DFT results

bare W(110) surface, N atom (in C2H6N; bonded to 2 C, and to 2 W of the surface) of reacted Ta(NMe2)5 (split into C8H24N4Ta (on W) and C2H6N (on W)), adsorbed at a surface density of 0.88 × 10¹⁴ per cm² | r2SCAN ΔSCF on r2SCAN+rVV10 geometries (remark: not checked against measurements; other products may be lower) | core-level N 1s binding-energy shift (relative to N bonded to 2 C and Ta in gaseous Ta(NMe2)5, a mean over 5 such atoms, after adding the adsorbate-free surface's work function) 0.98 eV | initial-state part of the N 1s shift (relative to N bonded to 2 C and Ta in gaseous Ta(NMe2)5, a mean over 5 such atoms, after adding the adsorbate-free surface's work function) 3.18 eV | final-state (screening) part of the N 1s shift (relative to N bonded to 2 C and Ta in gaseous Ta(NMe2)5, a mean over 5 such atoms, after adding the adsorbate-free surface's work function) -2.20 eV
bare Pd(111), N atom (in NH2; bonded to 2 H, and to 2 Pd of the surface; one of 2 alike) of the adsorbed product of the step N2H4 → NH2* + NH2* (N2H4 dissociates at its N-N bond), coverage 0.95 per nm² | RPBE ΔSCF on r2SCAN+rVV10 geometries (remark: not checked against measurements; the product may have lower forms) | E_B(N 1s) + Φ(adsorbate-free surface) − E_B(N 1s, N bonded to 2 H and N in N2H4 gas) -3.01 eV
clean C54-TiSi2(001) slab, N atom (bonded to 2 Si and 2 Ti of the surface) of reacted Co(CO)3(NO) (split into C3CoO3 (on Si and Ti), N (on Si and Ti) and O (on Si and Ti)), adsorbed at a surface density of 0.64 × 10¹⁴ per cm² | RPBE ΔSCF on r2SCAN+rVV10 geometries (remark: not checked against measurements; the thin slab distorts; the surface is metastable, as it has a lower form; other products may be lower) | N 1s CLS with the bare substrate's work function added, vs. gaseous Co(CO)3(NO) (N site bonded to O and Co) -7.74 eV
OH-terminated α-cristobalite SiO2(101) bearing 4.9 single Si–OH groups per square nanometer, N atom (in C6H18HfN3; bonded to 2 C and Hf; one of 3 alike) of the adsorbed product of the step O-H* + HfCp(NMe2)3 → O-Hf(NMe2)3* + CpH, adsorbed at a surface density of 0.61 × 10¹⁴ per cm² | HSE06 ΔSCF on r2SCAN+rVV10 geometries (remark: not checked against measurements; the product may have lower forms) | N 1s CLS referenced to N bonded to 2 C and Hf in free CpHf(NMe2)3, average of 3 like atoms 0.29 eV